Computed values

tetragonal Pb$_2$ZrTiO$_6$ (space group P4mm, No. 99), ε$_{biax}$ = -3% in the (001) plane by DFT (PBE) -> out-of-plane strain normal to (001) 9.366 %
tetragonal BiFeO$_3$ (space group P4mm, No. 99), ε$_{biax}$ = +1.6% in the (001) plane by rev-vdW-DF2 -> out-of-plane strain normal to (001) -2.178 %
tetragonal Au$_8$O$_3$S (space group P$\bar{4}$2m, No. 111), ε$_{biax}$ = +1.6% in the (001) plane by DFT (PBEsol) -> out-of-plane strain normal to (001) -2.940 %
anatase-type ZrO$_2$ (space group I4$_1$/amd, No. 141), ε$_{biax}$ = +3% in the (001) plane by DFT (PBEsol) -> out-of-plane strain normal to (001) -3.534 %
high-temperature Ru$_2$Ge$_3$, ε$_{biax}$ = -0.75% in the (001) plane by DFT (r2SCAN) -> out-of-plane strain normal to (001) 0.667 %
beta-cristobalite SiO$_2$ (space group I$\bar{4}$2d, No. 122), ε$_{biax}$ = +0.5% in the (001) plane by DFT (PBE) -> out-of-plane strain normal to (001) -0.200 %
tetragonal Fe$_5$Co$_3$Pt$_2$ (space group P4/mmm, No. 123), ε$_{biax}$ = -1% in the (001) plane by DFT (PBEsol) -> out-of-plane strain normal to (001) 1.393 %
tetragonal Sr$_2$HfTiO$_6$ (space group I4/m, No. 87), ε$_{biax}$ = +2.25% in the (001) plane by DFT (PBE) -> out-of-plane strain normal to (001) -1.279 %
Fe9CoPd2 (space group P4/mmm), -0.75% biaxial strain in the (001) plane by DFT (PBEsol) -> out-of-plane strain normal to (001) 1.210 %
Ag2NiSn (space group P4/nmm), -1.5% biaxial strain in the (001) plane by DFT (PBEsol) -> out-of-plane strain normal to (001) 2.546 %
antiperovskite ZnCNi$_3$, ε$_{biax}$ = +2% in the (001) plane by DFT (PBE) (remark: doubtful) -> out-of-plane strain normal to (001) -1.272 %
tetragonal Cu$_2$ZnGeSe$_4$ (space group I$\bar{4}$, No. 82), ε$_{biax}$ = -1.5% in the (001) plane by DFT (PBEsol) -> out-of-plane strain normal to (001) 1.857 %
tetragonal Ba$_2$FeTaO$_6$ (space group P4/mmm, No. 123), ε$_{biax}$ = -1% in the (001) plane by DFT (PBE) (remark: not the ground state) -> out-of-plane strain normal to (001) 1.122 %
tetragonal Mg$_2$SnSiN$_4$ (space group I$\bar{4}$, No. 82), ε$_{biax}$ = +2% in the (001) plane by DFT (PBEsol) -> out-of-plane strain normal to (001) -2.941 %
Ba2ZrPbO6 (space group I4/m), -0.8% biaxial strain in the (001) plane by DFT (PBEsol) -> out-of-plane strain normal to (001) 0.580 %
Pb3ZrNb2O9 (space group P4/mmm), +1% biaxial strain in the (001) plane by DFT (r2SCAN) -> out-of-plane strain normal to (001) -0.621 %
gamma-Nb$_4$N$_3$ (space group I4/mmm, No. 139), ε$_{biax}$ = +1% in the (001) plane by DFT (PBEsol) -> out-of-plane strain normal to (001) -0.439 %
In5Ga3N8 (space group P-4), +0.5% biaxial strain in the (001) plane by DFT (PBE) -> out-of-plane strain normal to (001) -0.619 %
tetragonal BaCuRuAs$_2$ (space group I$\bar{4}$m2, No. 119), ε$_{biax}$ = +0.5% in the (001) plane by DFT (r2SCAN) -> out-of-plane strain normal to (001) -0.586 %
tetragonal FeGa$_3$ (space group P4$_2$/mnm, No. 136), ε$_{biax}$ = +1.2% in the (001) plane by DFT (r2SCAN) -> out-of-plane strain normal to (001) -1.256 %
TaSbV2O10 (space group P4), +1.6% biaxial strain in the (001) plane by DFT (PBEsol) -> out-of-plane strain normal to (001) -0.231 %
In4PAsSb2 (space group I-4), +0.75% biaxial strain in the (001) plane by DFT (LDA) -> out-of-plane strain normal to (001) -0.854 %
rutile TiO$_2$ (space group P4$_2$/mnm, No. 136), ε$_{biax}$ = -1.5% in the (001) plane by DFT (PBEsol) -> out-of-plane strain normal to (001) 1.060 %
Mn6InGaC2 (space group P4/mmm), +1.5% biaxial strain in the (001) plane by DFT (PBE) -> out-of-plane strain normal to (001) -1.163 %